We ran PET-MAD-S 1.6 (machine-learned potential) on ordered LaTe0.5S0.5 (P63/mmc, No. 194) and found that its average volume per atom is 30 Å3/atom. When LuSb2O4Cl (P4/mmm, No. 123) is calculated with DFT (PBEsol) (remark: without LO-TO splitting), the highest phonon wavenumber at q = 0 (without LO–TO splitting) is 557 cm-1. We ran M08-HX on BeCd3S4 (P-43m) (+0.5% biaxial strain in the (001) plane) and found that its calculated direct band gap is 4.841 eV. When GaAlB2P4 (Amm2) (-3% biaxial strain in the (001) plane, other dimensions held) is calculated with DFT (PBEsol), the calculated direct band gap is 0.520 eV. We ran DFT-LDA on Tl2AlH5 (P4/mmm) and found that its lowest zone-center optical phonon frequency (negative if imaginary) is -150.2 cm-1. When Al2B5N6P (R3m, No. 160) is calculated with DFT (PBEsol), the bulk modulus K is 251 GPa. We ran MACE-MPA-0 (machine-learned potential) on barium lanthanum selenide (BaLa2Se3) (P-3m1, No. 164) and found that its lowest zone-center optical phonon frequency (negative if imaginary) is 71.55 cm-1. We ran HISS on Ga5N2P3 (R3m, No. 160) and found that its average volume per atom is 16 Å3/atom.